Simulation summary

r²SCAN predicts that an O atom (bonded to 1 In, 1 Ga and 1 Zn; to 2 In, 1 Ga and 1 Zn without the defect; 2.39 Å from the defect) at an O vacancy (charge +2; the missing O was bonded to 1 In, 1 Ga and 2 Zn; nearest metals Zn at 2.0 Å, Ga at 2.1 Å, Zn at 2.1 Å, In at 2.9 Å and Zn at 3.1 Å) in InGaZnO₄ (amorphous, low density, 4.75 g/cm³) (remark: such values missed their lab check; a learned potential made the glass) has a quadrupole coupling C_Q of ¹⁷O of 5.45 MHz and a field-gradient asymmetry η of 0.34.